Computed values

Compound	System	Theory	Remark	¹⁷O quadrupolar coupling constant C_Q [MHz]
low-density amorphous InGaZnO4 (5.24 g/cm³)	O atom (bonded to 2 Ga and 1 Zn at 1.83 to 1.97 Å), sample 5, generated by quenching, no defect introduced	r²SCAN with semicore states	such values missed their lab check; a learned potential made the glass	4.74